First-principles data

TaNb15C8 (Cm) was studied in optPBE-vdW, where its density of states within about 0.4 eV of the Fermi level equals 0.477 states/eV per atom. Within HISS, hexagonal YHg<sub>3</sub> (P6<sub>3</sub>/mmc, No. 194) is found to have a density of states within about 0.4 eV of the Fermi level of 0.405 states/eV per atom. I incorporated on the Te sublattice (site 2 of 2) in monoclinic La<sub>6</sub>GeTe<sub>3</sub>S<sub>2</sub> (C2/m, No. 12) (1/9 substitution) was studied in LDA, where its density of states within about 0.4 eV of the Fermi level equals 0.427 states/eV per atom. Within r2SCAN, a neutral Pd interstitial in PdIn2 (I4/mcm) (24-atom cell) is found to have a density of states within about 0.4 eV of the Fermi level of 0.392 states/eV per atom.